Calculated properties

1. Co₄GeSi (space group C2/m, no. 12), on the lattice of Pt4GeSi: PBEsol total magnetic moment per atom 0.5 μB per atom